Calculated properties

Calculations on BaV₈O₁₆ (P-1) with r²SCAN+U yield a crystal density of 4.57 g/cc and an energy above the lowest-energy combination of other phases of 5 meV/atom.
With r²SCAN, we obtain for Co₂GeP (Pmn2₁) a crystal density of 7.68 g/cc, an energy above the lowest-energy combination of other phases of 35 meV/atom, a cohesive energy Ec of 4.52 eV atom⁻¹ and a DOS at EF of 0.20 per eV per atom.
Calculations on Mn₂Zn₅ (C2/c) with r²SCAN yield a crystal density of 7.33 g/cc, an energy above the lowest-energy combination of other phases of 41 meV/atom, a cohesive energy Ec of 2.03 eV atom⁻¹ and a DOS at EF of 0.39 per eV per atom.
Calculations on ordered In₀.₇₅Al₀.₂₅Sb (P-43m) with r²SCAN+rVV10 yield a crystal density of 5.37 g/cc, an energy above the lowest-energy combination of other phases of 6 meV/atom and a cohesive energy Ec of 3.06 eV atom⁻¹.
Calculations on GeIrO4 (Cmmm) with r²SCAN yield a crystal density of 9.02 g/cc, an energy above the lowest-energy combination of other phases of 99 meV/atom, a cohesive energy Ec of 5.01 eV atom⁻¹ and a DOS at EF of 0.24 per eV per atom.
With r²SCAN, we obtain for Bi2FeO6 (P321) a crystal density of 8.11 g/cc and a cohesive energy Ec of 4.12 eV atom⁻¹.
Calculations on NiPd₄ (I4/mmm) with r²SCAN yield a crystal density of 11.36 g/cc, an energy above the lowest-energy combination of other phases of 2 meV/atom, a cohesive energy Ec of 4.23 eV atom⁻¹ and a DOS at EF of 0.95 per eV per atom.
Calculations on MnSnTeO6 (P321) with r²SCAN+U yield a crystal density of 6.10 g/cc and an energy above the lowest-energy combination of other phases of -8 meV/atom.